First-principles data

formula, space group, functional, bulk elastic modulus [GPa]
HgKBr₃, Pm3̄m, HSE12s, 28
GaSc₃Y₂N₆, Pm, PET-OMAD-S (machine-learned potential), 182